{"formula": "wurtzite GaN", "case": "gallium–nitrogen divacancy (Va_Ga–Va_N), charge +1, spin 1/2, about C1 symmetry, nucleus: Ga with 4 N at 1.93 to 1.96 Å, 1.93 Å from the atom with the most spin", "xc": "HSE", "remark": "the isotropic part lacks core polarization", "isotropic hf interaction constant a of ⁶⁹Ga [MHz]": -98.8, "axial hyperfine coupling constant b of ⁶⁹Ga (with A∥ = a + 2b) [MHz]": 0.89}
{"formula": "beta-Ga2O3", "sg": "C2/m", "case": "N on O's site next to a vacancy of O, charge +2, spin 1/2, on the O site with 4 Ga at a mean 2.01 Å and the O site with 3 Ga at a mean 1.87 Å, about C1 symmetry, nucleus: Ga with 3 O at 1.83 to 1.87 Å and 1 N at 1.90 Å, 1.9 Å from the atom with the most spin", "xc": "PBEsol on HSE06 geometries", "remark": "the isotropic part lacks core polarization", "isotropic hf interaction constant a of ⁶⁹Ga [MHz]": -107, "axial hyperfine coupling constant b of ⁶⁹Ga (with A∥ = a + 2b) [MHz]": 2.63}